DFT results

## the reaction Nb(N(CH3)2)2* → Nb(N(CH3)2)* + N(CH3)2* on Si-terminated NbSi2(10-12)
optB88-vdW//rev-vdW-DF2 results
remark: this method puts whole depositions too far uphill
energy change of the surface reaction, each species adsorbed on its own: -0.18 eV

## diamond cubic silicon (space group Fd3̄m), hydrogen–vacancy complex (Hᵢ–V_Si), charge 0, spin 1/2, about Cs symmetry, nucleus: Si with 4 Si at 2.36 Å, 3.8 Å from the atom with the most spin
HSE06 results
integrated spin magnetization in the atom's Voronoi volume: 0.037 electrons
integrated s spin density inside the atomic PAW sphere: 0.003 electrons
atomic p spin population ρp (PAW sphere): 0.013 electrons
d-orbital spin population in the atom's PAW sphere: 0.001 electrons

## the reaction AlH(CH3)Br* → AlHBr* + CH3* on Al/Sc-terminated Al3Sc(111)
harmonic transition-state theory on optB88-vdW//rev-vdW-DF2 results
remark: the same calculation in rev-vdW-DF2 missed its lab check on barriers
log10 of the forward rate constant in s⁻¹ at 200 °C: 4.0
log10 of the forward rate constant in s⁻¹ at 300 °C: 5.4
log10 of the forward rate constant in s⁻¹ at 400 °C: 6.4
log10 kb (s⁻¹ per site, unit coverages) at 300 °C: 7.5
log10 of the reactive sticking coefficient at 300 °C: 0.0

## gas-phase reaction WEt6 + H2O → WEt5(OH) + C2H6
r²SCAN-D4//PBE0-D3(BJ) results
remark: not checked against measurements
ΔH_rxn at 298 K: -153.0 kJ/mol

## gaseous NFBr2⁺, doublet, cation of: dibromofluoroamine
ωB97X-D3(BJ) results
harmonic frequency 1 of 6 (lowest to highest): 138 1/cm
harmonic frequency 2 of 6 (lowest to highest): 196 1/cm
harmonic frequency 3 of 6 (lowest to highest): 333 1/cm
harmonic frequency 4 of 6 (lowest to highest): 442 1/cm
harmonic frequency 5 of 6 (lowest to highest): 898 1/cm
harmonic frequency 6 of 6 (lowest to highest): 1142 1/cm

## a parallel bilayer of HfS2 on ZrS2 midway between AbC AbC and AbC BcA stacking, sites lettered from the bottom, anions in capitals, strained to a common lattice
HSE06-D3(BJ) on r²SCAN+rVV10 geometries results
remark: not checked against measurements; sensitive to the layer spacing, which this method didn't relax
total energy relative to the AbC AbC-stacked bilayer: 35.46 meV per unit cell

## the gas-phase dissociative ionization e⁻ + SbHF2 → SbHF + F⁺ + 2 e⁻
r²SCAN-D4//ωB97X-D3(BJ) results
remark: not checked against measurements
thermodynamic threshold (T = 0 K): 22.15 eV

## C (carbon) (space group Fd3̄m), substitutional gallium atom (GaC)
HSE06 results
remark: not checked against measurements
minimum stable charge state: -1 e

## Pt (platinum) (space group Fm3̄m), isolated 0.23 nm thick (111) slab, thickness of 1 atomic plane
RPBE on rescaled PBEsol geometries results
remark: not checked against measurements
energy ΔE above the bulk crystalline phase (T = 0 K): 1.034 eV/atom
surface excess energy based on nominal area at 0 K: 1.20 J m-2

## ScCu2 (space group I4/mmm)
r2SCAN results
remark: not checked against measurements
open-sheet share of the Fermi surface area: 100 %

## non-crystalline Al₂O₃ with 7.2 surface OH groups per square nanometer, reaction O-H* + SiMe(NMe2)3 → O-SiMe(NMe2)2* + HNMe2 (SiMe(NMe2)3 = tris(dimethylamino)(methyl)silane), 1.11 nm² supercell
rev-vdW-DF2//r²SCAN+rVV10 results
remark: not checked against measurements; one patch of a glass that a learned potential made; the slab has a lower form
E(separated products) − E(separated reactants): -0.99 eV

## Ca₅Pt₂ (space group C2/c), crystal structure from r²SCAN, cell edges b, c, a in order of increasing length
r²SCAN + spin-orbit coupling + Boltzmann transport with a constant mean free path results
remark: the same calculation in r2SCAN missed its lab check
nH(295 K) from the magnitude of the mean Hall coefficient: 2.05 ×10²² cm⁻³
Hall mobility per nanometre of carrier mean free path (T = 295 K): 1.02 cm² V⁻¹ s⁻¹

## amorphous SiO2 with one OH group to six Si (modelled as Si36O75H6), one Ar atom, at one cell's bottleneck, in a ring of 7 Si and 7 O atoms, centred 2.17 Å from the nearest atom of the undisturbed glass, closest contact Ar to O 2.69 Å, at the transition state
r²SCAN+rVV10 results
remark: the glass is a bond-switching model
net charge on the Ar atom by Bader partitioning: 0.00 e
largest shift in position of a host atom: 0.63 Å
strain energy E_strain of the host glass: 0.45 eV

## amorphous InGaZnO₄ quenched at 3 K/ps, In atom (bonded to 6 O; 3.39 Å from the defect) at interstitial H (charge -1; as a hydroxyl; nearest metals In at 2.5 Å, Zn at 2.6 Å, In at 2.6 Å, Ga at 2.8 Å and Zn at 2.8 Å)
r2SCAN results
remark: such values missed their lab check, which had only other elements; a learned potential made the glass; it may ionize in a larger cell; metals trap two of the electrons, and in HSE06 such forms are almost never as stable as charge +1; the sign means little, as η is near 1
indium-115 quadrupolar coupling C_Q: -152 MHz
asymmetry ηQ of the quadrupole coupling tensor: 0.91

## RhCl(PF₃)/Rh(111)
r²SCAN+rVV10//rev-vdW-DF2 results
remark: the same calculation in rev-vdW-DF2 missed its lab check; the slab's lower magnetic state isn't used
ΔEf (vs. Rh(s), HCl(g), HF(g), PH₃(g), H₂(g)): -3.85 eV

## one oxygen atom introduced into the amorphous Ta₅₀Si₂₀N₃₀ structure, in one simulation cell, at the highest saddle point of the most favorable long-range diffusion path, 1.96, 1.96 and 1.97 Å from neighboring Ta atoms
r2SCAN results
remark: a learned potential made the glass
imaginary vibrational frequency of O in the fixed host (lowest of three modes): 172 cm⁻¹
ν2 of O (fixed host, ν1 ≤ ν2 ≤ ν3): 678 1/cm
ν_max of the three O modes (host fixed): 748 1/cm